According to SevenNet-l3i5 (machine-learned potential), the Re_{W} defect in HfWRuC in P-6m2 (1 out of 8) has a substitution energy of 0.44 eV.

According to DFT (PBEsol), the Cd_{Al} defect (3-fold site) in D011 nickel trialuminide (1 out of 24) has a substitution energy of 0.93 eV.

According to DFT (PBEsol), the Ga_{Cd} defect in wurtz-stannite Ag2CdSiS4 (1 out of 4) has a substitution energy of 0.99 eV.

According to SCAN, the Sb_{S} defect in potassium hydrogen sulfide (KHS) in Cmcm (1 out of 8) (remark: doubtful: it includes the strain energy of another functional's geometry) has a substitution energy of 3.32 eV.

According to HSE06 hybrid DFT, the C_{N} defect (next to 6 Ti) in ScTiSnN in P-3m1 (1 out of 8) has a substitution energy of 1.09 eV.

According to LAK, As substituting for Te (site 2 of 4) in Ge7SSe2Te4 in Cm (1 in 12) (remark: doubtful: it includes the strain energy of another functional's geometry) has a substitution energy of 0.36 eV.

At the WC level, the Bi_{Te} defect (site 2 of 2) in ordered CdSe0.2Te0.8 in I-4m2 (1 out of 12) (remark: doubtful: it includes the strain energy of another functional's geometry) shows a substitution energy of 1.91 eV.

At the r2SCAN+D3(BJ) level, the Mo_{P} defect in PH4I in P4/nmm (1 out of 8) shows a substitution energy of 4.02 eV.

At the rVV10 level, the Sb_{Te} defect in VTeSe4 in C2/m (1 out of 6) shows a substitution energy of -0.55 eV.

At the rVV10 level, the Bi_{Sn} defect (site 2 of 4) in VSn4S3Se7 in P3m1 (1 out of 12) shows a substitution energy of 0.78 eV.

According to r2SCAN meta-GGA, the Rb_{Ba} defect (site 1 of 2) in BaAlGe in P6_3/mmc (1 out of 16) has a substitution energy of 1.42 eV.

According to PET-OMat-S (machine-learned potential), the Zn_{Pd} defect (site 5 of 5) in MnPd12Au3 in P4/mmm (1 out of 24) has a substitution energy of -1.20 eV.

At the WC level, the Te_{Se} defect in lithium indium selenide (LiInSe2) in I4_1/amd (1 out of 16) (remark: doubtful: it includes the strain energy of another functional's geometry) shows a substitution energy of 0.75 eV.

According to DFT (PBEsol), Bi substituting for Sn (next to 3 Ge and 1 Sn) in Sn5SiGe6 in P1 (1 in 10) has a substitution energy of 0.66 eV.

At the r2SCAN meta-GGA level, Zn substituting for Ni in ScNi2Al3 in P63/mmc (1 in 16) shows a substitution energy of 1.22 eV.

At the r2SCAN+SOC level, La substituting for Hf (4-fold site) in Hf3Ge2 in P4/mbm (1 in 18) (remark: doubtful: it includes the strain energy of another functional's geometry) shows a substitution energy of 2.19 eV.